Computed values

[hybrid DFT (HSE06)] wurtzite ZnO (space group No. 186), Cu-for-Zn substitution neighboring an Al-for-Zn substitution, charge +1, spin 1/2, about Cs symmetry, nucleus: Zn with 4 O at 1.97 to 1.99 Å, 3.18 Å from the atom with the most spin, mean of 2 alike: quadrupole coupling eQVzz/h of ⁶⁷Zn = -3.02 MHz, field-gradient asymmetry η = 0.59, net spin on the atom (in its Voronoi cell) = 0.000 electrons, net d spin on the atom (in its PAW sphere) = 0.001 electrons